crystal; symmetry; system; functional; ionisation energy [eV]
RbHgBr3; C2/m; (001) surface, 5.1 Å film; DFT-LDA; 6.80